Calculated properties

crystal & space group & case & method & IP [eV] \\
\hline
(110) BiIn2P surface & I-42d & 6.7 Å thick film & HSE06 & 4.82 \\